With MS1, we obtain for ZrAl2Si (I4/mmm) a calculated band gap of 0.00 eV.
Calculations on MgCdC2N4 (R-3m) (1 + 1 superlattice) with vdW-DF yield an energy of formation of -0.48 eV per atom.
With HSE06, we obtain for MgHfIrTl (#216) a mean electron mass of 0.87 electron masses.
Calculations on TiAl2 (Cmmm) (+4.5% shear strain between [100] and [001]) with PBEsol yield a density of states within about 0.2 eV of the Fermi level of 0.443 states/eV per atom, an energy relative to the unstrained cell of 10.01 meV/atom and a shear stress of 4.611 GPa.
Calculations on YLu$_3$Zr$_2$P$_6$ (#38) ((010) biaxial strain, ε$_∥$ = +1.5%, ε$_⊥$ = 0) with PBEsol yield a density of states within about 0.4 eV of the Fermi level of 0.271 states/eV per atom, an energy relative to the unstrained cell of 8.040 meV/atom and a mean in-plane stress, positive in tension of 4.196 GPa.
With PBEsol, we obtain for ordered WIn$_{0.5}$Ga$_{0.5}$O$_4$ (#44) a calculated band gap of 0.00 eV.
With HSE06, we obtain for Ir$_4$PdAuZn$_6$ (#139) (uniaxially strained by +1% along [001]) a density of states within about 0.4 eV of the Fermi level of 0.281 states/eV per atom, an energy relative to the unstrained cell of 0.683 meV/atom and a uniaxial stress, positive in tension of 1.456 GPa.
With PBEsol+D3, we obtain for Cs2HgSiSe4 (I-42m) an energy of formation of -0.81 eV per atom.